{"formula": "additional lanthanum atom in the amorphous La2Si2O7 matrix", "case": "for q = +1, averaged over cells with only the lowest-energy site of each counted", "xc": "r2SCAN", "remark": "a learned potential made the glass", "net Bader charge of La [e]": 2.17, "net magnetic moment (spin) [μ_B]": 0.0}
{"formula": "additional lanthanum atom in the amorphous MgAl2O4 matrix", "case": "net charge +3, mean of the cells", "xc": "r2SCAN", "remark": "a learned potential made the glass", "QTAIM charge of La at the transition state of migration [e]": 2.09, "total magnetic moment at the transition state of migration [μ_B]": 0.0, "closest-atom distance from La in the transition-state configuration for migration [angstrom]": 2.22, "E_strain of the glass (transition state of migration) [eV]": 7.66}
{"formula": "Ag", "sg": "No. 225", "case": "substitutional La dopant", "xc": "r2SCAN", "La Bader charge [e]": 1.46, "magnetic moment on the La atom [μ_B]": 0, "Ω_rel [Å³]": 19.0, "closest La-Ag contact [angstrom]": 3.04}
{"formula": "additional lanthanum atom in the amorphous SrTiO3 matrix", "case": "net charge +3, mean of the cells", "xc": "r2SCAN", "remark": "a learned potential made the glass", "Bader net charge qB of La at the initial site of the migration path [e]": 2.19, "initial-state total magnetic moment for migration [μ_B]": 0.0, "nearest-neighbor distance of La in the initial state of migration [angstrom]": 2.38, "lattice strain energy of the amorphous network before the migration jump [eV]": 5.08}
{"formula": "MoP", "sg": "No. 187", "case": "vacancy-assisted La migration, substituting for Mo, as a complex with a vacant Mo site", "xc": "r2SCAN", "remark": "a structure wasn't relaxed in its final electronic state", "Bader atomic charge of lanthanum in the transition-state configuration [e]": 1.34, "magnetic moment of La at the transition state [μ_B]": 0.02, "transition-state relaxation volume [Å³]": 24.7, "minimum La-P distance at the transition state [angstrom]": 2.64, "minimum La-Mo distance at the transition state [angstrom]": 3.22}
{"formula": "TiB2", "sg": "No. 191", "case": "vacancy-assisted La migration, substituting for Ti, as a complex with a vacant Ti site", "xc": "r2SCAN", "Bader atomic charge of lanthanum in the transition-state configuration [e]": 1.20, "magnetic moment of La at the transition state [μ_B]": 0, "transition-state relaxation volume [Å³]": 22.1, "minimum La-B distance at the transition state [angstrom]": 2.48, "minimum La-Ti distance at the transition state [angstrom]": 2.99}